Computed values

With r²SCAN, we obtain for Cu7Ag in C2/m a mean Cu Bader volume of 11.8 Å³ and a mean Ag Bader volume of 15.2 Å³. Calculations on Sr2Ni3PdSb4 in P-4m2 with r²SCAN yield a mean Sr Bader volume of 18.6 Å³, a mean Ni Bader volume of 16.4 Å³, a mean Pd Bader volume of 21.2 Å³ and a mean Sb Bader volume of 26.3 Å³. Calculations on YFe3 in R-3m with r²SCAN yield a mean Y Bader volume of 15.2 Å³ and a mean Fe Bader volume of 16.0 Å³. Calculations on Ba3Cr2NbO9 in P-3m1 with r2SCAN+U yield a mean Ba Bader volume of 20.1 Å³, a mean Cr Bader volume of 7.4 Å³, a mean Nb Bader volume of 8.9 Å³ and a mean O Bader volume of 11.9 Å³. Calculations on PbAc2Br2 in R-3m with r2SCAN+rVV10 yield a mean Pb Bader volume of 49.8 Å³, a mean Ac Bader volume of 29.3 Å³ and a mean Br Bader volume of 43.1 Å³. With r2SCAN+U, we obtain for Na5MnZr2F15 in Cmcm a mean Na Bader volume of 8.4 Å³, a mean Mn Bader volume of 10.1 Å³, a mean Zr Bader volume of 9.7 Å³ and a mean F Bader volume of 15.2 Å³. With r2SCAN+rVV10, we obtain for FrK4Br5 in Immm a mean Fr Bader volume of 43.0 Å³, a mean K Bader volume of 22.9 Å³ and a mean Br Bader volume of 48.9 Å³. Calculations on FeSb3(PO4)4 in Pm with r2SCAN+U yield a mean Fe Bader volume of 9.0 Å³, a mean Sb Bader volume of 17.5 Å³, a mean P Bader volume of 2.8 Å³ and a mean O Bader volume of 15.5 Å³. Calculations on YTiNi2 in P4/mmm with r²SCAN yield a mean Y Bader volume of 15.8 Å³, a mean Ti Bader volume of 10.1 Å³ and a mean Ni Bader volume of 19.1 Å³. Calculations on Cu3Au3Ga2 in R32 with r²SCAN yield a mean Cu Bader volume of 12.1 Å³, a mean Au Bader volume of 19.3 Å³ and a mean Ga Bader volume of 12.9 Å³. Calculations on Ba5Au2Ga2 in Cmce with r²SCAN yield a mean Ba Bader volume of 32.2 Å³, a mean Au Bader volume of 45.0 Å³ and a mean Ga Bader volume of 40.8 Å³. With r²SCAN, we obtain for Ti2Ni in I4/mcm a mean Ti Bader volume of 13.4 Å³ and a mean Ni Bader volume of 18.1 Å³.